r2SCAN predicts that Sr-Zr co-doped wurtzite AlN with 4.17% Sr and 4.17% Zr on the cation sites (σ = 0, monodomain, single SQS configuration, Al<sub>44</sub>Sr<sub>2</sub>Zr<sub>2</sub>N<sub>48</sub>) (remark: the same calculation in r2SCAN+rVV10 missed its lab check) has a piezoelectric charge constant d33 of 6.8 pm/V, a piezoelectric charge constant d31 of -2.7 pm/V, a piezoelectric charge constant d15 of -3.2 pm/V and a d<sub>33</sub>,f of a substrate-clamped film along the c axis of 5.01 pm/V.
B2GP-PLYP-D3(BJ)//ωB97X-D3(BJ) gives the electron-induced heterolysis Bi(OH)<sub>2</sub> → Bi(OH)⁺ + OH⁻ in the gas phase (remark: not checked against measurements) a thermodynamic energy threshold E<sub>thr</sub> at 0 K of 8.73 eV.
B2GP-PLYP-D3(BJ)//ωB97X-D3(BJ) predicts that the gas-phase dissociation AsH2(NHMe) → AsH2 + NHMe (remark: not checked against measurements) has a BDE at 0 K of 2.50 eV.
r2SCAN with a full core hole gives an O atom (neighbours In at 2.05 Å (which has 5 O), In at 2.10 Å (6 O), In at 2.12 Å (6 O)) in amorphous In-Ga-Zn oxide (In:Ga:Zn = 5:1:3) (defect-free, quenched sample 3, 1 eV broadening, energy scale calibrated to ZnO's measured peak) (remark: not checked against measurements; a learned potential made the glass) a peak absorption cross section at the oxygen K edge (1st peak out of 3) of 0.93 Mb, a cross section at the 2nd of 3 maxima in the O K-edge NEXAFS of 0.80 Mb and an O K-edge absorption cross section at the 3rd of 3 peaks of 0.68 Mb.
PBEsol on HSE06 geometries gives Hf on Ga's site with added H (charge +2; 2.5 Å into the amorphous InGa3Zn2O8 from the interface; nearest its centre are O at 1.9 Å, H at 1.9 Å and Hf at 1.9 Å) in a stack of non-crystalline Al<sub>2</sub>O<sub>3</sub> layer over a non-crystalline InGa<sub>3</sub>Zn<sub>2</sub>O<sub>8</sub> underlayer (remark: atoms' shifts narrowly missed their lab check; one small model of the interface; includes a wider rearrangement of the stack) a defect-induced O 1s BE shift in the initial-state approximation (one atom, 1.9 Å from the defect center) of 0.23 eV, a defect-induced O 1s BE shift in the initial-state approximation (one atom, 2.0 Å from the defect center) of 0.27 eV, a defect-induced O 1s BE shift in the initial-state approximation (one atom, 2.1 Å from the defect center) of 0.05 eV, a defect-induced Ga 2p BE shift in the initial-state approximation (one atom, 2.5 Å from the defect center) of 0.25 eV, a change in O 1s binding energy on introducing the defect (initial-state model, single atom, lower in value of 2 kinds of site 2.6 Å from the defect centre) of 0.49 eV and an initial-state O 1s BE shift due to the defect for the atom with the higher of 2 distinct values 2.6 Å from its center of 1.45 eV.
rev-vdW-DF2 predicts that the band of the O-C stretch of CH3 bonded to O (the 2nd highest in wavenumber of 3 such; one mode per cell) at the reacting site after the step O-H* + Hf(OMe)4 → O-Hf(OMe)3* + MeOH on SiO<sub>2</sub>(101) (α-cristobalite, 4.9 single silanols/nm²) (1.6 nm² supercell) (remark: not checked against measurements; the product may have lower forms) has an infrared band strength per cell for out-of-plane polarisation of 40 km/mol.
PBEsol on HSE06 geometries predicts that the complex formed by a nitrogen-site vacancy and a phosphorus-on-silicon substitution in beta-trisilicon tetranitride (charge -1, spin 1/2, on the N site with 3 Si at a mean 1.74 Å, about C1 symmetry, nucleus: Si with 4 N at 1.73 to 1.74 Å, 3.14 Å from the atom with the most spin) (remark: this charge is never the stable one) has a Voronoi spin population of the atom of 0.011 electrons.
ωB97M-V//ωB97X-D3(BJ) gives Br⁻ formation from gas-phase FeBr(CO)<sub>4</sub>⁻ by neutral loss of Fe(CO)<sub>4</sub> (remark: not checked against measurements; the double hybrid and the other functionals disagree; a ground state's spin is unsure) a ΔE of dissociation at 0 K of 1.79 eV.
TASK on r2SCAN geometries gives P42/mnm SnO<sub>2</sub> containing 8.6×10²⁰ Ta atoms/cm³ in place of 3.12% of the Sn atoms (neutral dopants on a regular lattice, r2SCAN cell of the dopant-free crystal, SOC off) (remark: not checked against measurements; the Fermi level is uncertain) an E<sub>F</sub> − E<sub>CBM</sub> of 0.996 eV.
PBE0-D3(BJ) on r2SCAN+rVV10 geometries predicts that the reaction Si-N + H2 → Si-H + H-N of one molecule with one Si-N bond in amorphous SiBCN network in which 8% of the atoms are hydrogen (simulation cell Si<sub>28</sub>B<sub>24</sub>N<sub>54</sub>C<sub>8</sub>H<sub>10</sub>) (one site picked for a low TS, d(Si–N) = 1.82 Å, CN(attacked Si) = 4 N, CN(leaving N) = 1 B + 2 Si, angles to the bond at N = 78°, 136°) (remark: the glass is a bond-switching model; this glass's gap and easiest reactions may be those of defects; the molecule splits at another bond first) has a calculated Γ-point band gap of the product supercell of 4.01 eV.
ωB97M-V//ωB97X-D3(BJ) gives gaseous SeCl (name: selenium monochloride) a Se 4p character of the excess-electron orbital in the relaxed anion of 90 %, a Cl 3p character of the excess-electron orbital in the relaxed anion of 9 % and a √⟨r²⟩ of the excess-electron orbital at the anion's equilibrium structure of 1.6 Å.
LAK on r2SCAN geometries predicts that an In atom (with a share of the trapped electrons; neighbours O at 2.08, 2.13 and 2.29 Å; nearest metal In at 3.08 Å; 1.74 Å from the defect) at an O vacancy (charge 0; the missing O was bonded to 2 In and 1 Ga; nearest metals In at 1.7 Å, In at 2.1 Å, Ga at 2.4 Å, Ga at 3.1 Å and Ga at 3.4 Å) in amorphous InGaZnO4 (cooled at 270 K/ps) (remark: such values missed their lab check, which had only other elements; a learned potential made the glass; the structure isn't a minimum in HSE06) has an indium-115 quadrupolar coupling C_Q of 258 MHz and an asymmetry parameter of the nuclear quadrupole interaction of 0.86.